Simulation summary

HSE06 run on m-HfO2, Si_Hf, net spin 1 μB at charge +1 and 0 μB at charge 0 (remark: such barriers missed their lab check, and real ones can be far lower) finished: classical electron-capture energy barrier from the crossing of the configuration-coordinate curves, initial charge +1 = 1.30 eV